formula & symmetry & case & method & remark & smallest-magnitude principal value of the ⁶⁷Zn hyperfine tensor [MHz] & ⁶⁷Zn HFC tensor eigenvalue of intermediate magnitude [MHz] & principal component of A(⁶⁷Zn) with the largest absolute value [MHz] \\
\hline
wurtzite ZnO & P63mc & Pd on Zn's site, charge 0, spin 1, about Cs symmetry, nucleus: Zn with 4 O at 1.96 to 1.98 Å, 3.16 Å from the atom with the most spin, mean of 2 alike & hybrid DFT (HSE06) & the isotropic part lacks core polarization & -1.36 & -1.50 & -2.42 \\